First-principles data

Calculations on Se1 Sn1 Zn1 (#160) with PBEsol yield a cell volume per atom of 27 Å³ per atom.

Calculations on Ca2 Co2 N1 Si1 (#71) ((010) in-plane biaxial strain of -0.5%) with r2SCAN yield an a-axis length of 3.713 Å, a lattice constant b of 6.033 Å, a c of 8.756 Å, a crystal density of 4.066 g/cc, a mean nearest-neighbour distance of 2.075 Å and a shortest Si–neighbor distance in the first coordination shell of 2.249 Å.